Simulation summary

rev-vdW-DF2//r2SCAN+rVV10 run on amorphous Si3N4 with surface densities of 4.3 NH2 and 4.3 NH per nm², reaction [C4H7O2]* + HfCl4 → Cl* + [C4H7O2]HfCl3 at a full inhibitor layer of butanoic acid (bound by nPrCOOH + NH2* → C4H7O2* + NH3; 4.3 per nm²), 1.16 nm² of surface per supercell (remark: not checked against measurements; a higher saddle may lie on the way; an unconfirmed saddle; its edge-sharing tetrahedra may be unusually reactive; one patch of a glass that a learned potential made; the slab has a lower form) finished: apparent barrier (transition state vs. separated reactants) = 1.94 eV, activation energy E_a referenced to the adsorbed state = 2.82 eV
rev-vdW-DF2 run on decomposition of adsorbed CCCCC to adsorbed CCCC and adsorbed atomic carbon on the Ir(111) surface finished: breaking C–C bond length in the transition state = 2.06 Å, absolute value of the transition-state imaginary frequency, frozen slab = 375 cm-1, net adsorbate charge at the transition state from Bader analysis = -1.15 e, zero-point vibrational energy correction to the forward reaction barrier = -0.06 eV
rev-vdW-DF2 run on the reaction HCHO* → HCO* + H* on Co/Si-terminated CoSi2(110) (remark: not checked against measurements) finished: energy of reaction with all species adsorbed separately = 0.61 eV
transition-state theory on rev-vdW-DF2//r2SCAN+rVV10 run on clean silicon (001) surface with a 2×1 reconstruction, reaction SiH2I2(g) → SiH2I* + I* (dissociative adsorption; the two halves go to neighbouring atoms of two dimers in one row) at whichever two nearby dimer atoms give the lowest path (bare Si and bare Si), slab model with a 2.36 nm² lateral cell (remark: r2SCAN+rVV10 missed its lab check on barriers; a lower path may exist; a state with two lone dangling bonds may have a lower, spin-polarized form) finished: log10 k (s⁻¹) for barrier crossing from the adsorbed state, 800 °C = 11.7, log10 k (s⁻¹) for barrier crossing from the adsorbed state, 1000 °C = 11.8
r2SCAN + SOC run on SrPt2As2 (space group P21/c), r²SCAN geometry, b < c < a setting finished: average carrier speed at the Fermi level = 3.28 ×10⁵ m/s
PBE0-D3(BJ) run on the gas-phase reaction Si(NMe2)(OiPr)3 → Si(OiPr)3 + NMe2 (remark: not checked against measurements) finished: DH_298 (bond dissociation enthalpy) = 409.7 kJ/mol, reaction entropy at a temperature of 298 K and a pressure of 1 bar = 208 J/(mol K)
r2SCAN+rVV10//rev-vdW-DF2 run on W(CH3) adsorbate on W(110) (remark: the same calculation in rev-vdW-DF2 missed its lab check) finished: reaction energy of formation from solid tungsten, gaseous CH4 and gaseous H2 = 1.37 eV
ωB97M-V/SMD//B3LYP-D4 run on first transition state in the aqueous cleavage of the Zn-O bond of Zn(OH)(H2O)2-OZn(OH)(H2O)2 (a cluster model of an oxide of In, Ga, Zn or Sn, such as IGZO or ITO) by oxalic acid, 3 further explicit waters, etchant at 1 mol/L, a path on which the metal first binds the new group; at this point: Zn-O forms finished: bond order (Wiberg) of the Zn–O linkage to the departing fragment = 0.21, intrinsic atomic orbital partial charge on the central zinc atom = 1.56 e, charge of the departing O atom in the intrinsic atomic orbital basis = -1.19 e
r2SCAN+rVV10//rev-vdW-DF2 run on reaction Ru(Me-amd)2(CO)* → Ru(Me-amd)2* + CO* on Ru(10-15), Me-amd: N,N'-dimethylacetamidinate (remark: this method puts whole depositions too far uphill) finished: energy of reaction with all species adsorbed separately = -0.45 eV
rev-vdW-DF2 run on reaction NH3* + F* → NH2* + HF* on the Al/Rh-terminated RhAl(110) surface (remark: not checked against measurements) finished: energy of reaction with all species adsorbed separately = 0.96 eV
DFT-r2SCAN run on H_O (one H on an O site) in amorphous In-Ga-Zn oxide with In:Ga:Zn = 4:2:3 (remark: a learned potential made the glass; not checked against measurements; the RPA puts such levels lower in energy; leaves out sites that trap nothing; some of its traps are shallow in r2SCAN, and may ionise in a larger cell) finished: standard deviation among sites of the thermodynamic charge transition level (+1/-1) = 0.23 eV, standard deviation over sites of the transition level ε(+1/-1), including any exothermic hop at each charge = 0.18 eV
rev-vdW-DF2//r2SCAN+rVV10 run on (10-14) surface of MgCl2, reaction MgI* + Cl* + HI(g) → MgI2* + HCl(g) at a top Mg atom (originally bonded to 5 Cl), periodic surface cell, 1.56 nm² in area (remark: not checked against measurements) finished: ligand uptake energy (negative = exothermic) = 0.19 eV
r2SCAN+rVV10 run on (101) surface of α-cristobalite SiO2 with a single-silanol density of 4.9 nm⁻², surface O atom (bonded to Si, and to Si of the adsorbate; 0.4 Å below the adsorbate-free surface's top heavy atom) beside the adsorbed product of the step O-Si(nPr)Cl2* + H2O → O-Si(nPr)Cl(OH)* + HCl (earlier: Si(nPr)Cl3 binds at O-H and loses Cl as HCl), adsorbed at a surface density of 0.61 × 10¹⁴ per cm² (remark: the product may have lower forms) finished: oxygen–silicon bond length = 1.61 Å, r(O_surf–Si_ads) = 1.62 Å
harmonic transition-state theory on optB88-vdW//rev-vdW-DF2 run on Si2H6* → 2 SiH3* on F-precovered Mo(110) (10.7 F/nm²), slab area 1.12 × 10⁻¹⁴ cm² per cell (remark: the same calculation in rev-vdW-DF2 missed its lab check on clean surfaces' barriers; the layer has a lower arrangement that the search missed; any barrier to entering the layer is left out; only an estimate, as no saddle converged; further bonds break past the saddle) finished: log10 of the reactive sticking probability at 300 °C, assuming no blocking by the layer = -3.9
RPBE on rescaled r2SCAN geometries run on WSi2 (space group I4/mmm), suspended 0.82 nm diameter [110]-oriented nanowire, 18-atom W6Si12 repeat unit, axial transport at 300 K (remark: not checked against measurements; partly reconstructed from the ideal cut) finished: ballistic conductance = 4.74 G₀, conductance per unit cross-section in the ballistic limit = 0.677 ×10¹⁵ S/m², ballistic G/A as a fraction of the bulk value = 5.10, σ/σ_bulk (same constant τ) = 2.79
PBE0-D3(BJ)//ωB97X-D3(BJ) run on gas-phase dissociative ionization e⁻ + AuMe → Au + CH3⁺ + 2 e⁻ (remark: not checked against measurements) finished: minimum energy thermochemically required for the reaction at 0 K = 12.56 eV